pyrochlore Lu2V2O7, temperature: 300, grain: 50, mass of: Lu, mass: 45.0
functional: Boltzmann equation in the hybrid HSE06, with Lu's mass set to 45
phonon ⟨Γ/ω⟩ at 300 K (HSE06, BTE, modified mass for one element): 24.14 %

CsNiFeF6 (space group Imma), temperature: 300, mass of: Cs, mass: 12.0
functional: Boltzmann equation in the hybrid HSE06, with Cs's mass set to 12
phonon ⟨Γ/ω⟩ at 300 K (HSE06, BTE, modified mass for one element): 5.50 %
coherence fraction κC/κL at 300 K (HSE06 phonon BTE, one element's mass changed): 30.40 %
relative contribution of four-phonon processes to the scattering of heat-carrying modes at 300 K, from the HSE06 Boltzmann transport equation with the atomic mass of one element modified: 20.9 %
MFP above which phonons carry half of the heat at 300 K (HSE06 Boltzmann transport, mass of one element altered): 5.2 nm

rhombohedral MgNi4O8 (space group R-3m), temperature: 300, mass of: Mg, mass: 175.0
functional: Boltzmann equation in the hybrid HSE06, with Mg's mass set to 175
phonon ⟨Γ/ω⟩ at 300 K (HSE06, BTE, modified mass for one element): 0.80 %
coherence fraction κC/κL at 300 K (HSE06 phonon BTE, one element's mass changed): 2.14 %
relative contribution of four-phonon processes to the scattering of heat-carrying modes at 300 K, from the HSE06 Boltzmann transport equation with the atomic mass of one element modified: 4.6 %
MFP above which phonons carry half of the heat at 300 K (HSE06 Boltzmann transport, mass of one element altered): 35.1 nm

Y3InTe2 (space group Immm), temperature: 300, mass of: Te, mass: 16.0
functional: Boltzmann equation in the hybrid HSE06, with Te's mass set to 16
phonon ⟨Γ/ω⟩ at 300 K (HSE06, BTE, modified mass for one element): 0.55 %
coherence fraction κC/κL at 300 K (HSE06 phonon BTE, one element's mass changed): 0.75 %
relative contribution of four-phonon processes to the scattering of heat-carrying modes at 300 K, from the HSE06 Boltzmann transport equation with the atomic mass of one element modified: 16.1 %
MFP above which phonons carry half of the heat at 300 K (HSE06 Boltzmann transport, mass of one element altered): 49.3 nm